clean (0001) surface of cobalt, reacted AlMeCl2 (split into CH3Al (on Co) and 2 × Cl (on Co)), adsorbate coverage of 1.19 per nm² by r2SCAN on r2SCAN+rVV10 geometries (remark: other products may be lower) → work function Φ of the adsorbate/substrate system 4.61 eV